Calculated properties

r2SCAN gives LaLuSb [I4/mmm] an energy of formation of -0.97 eV/atom.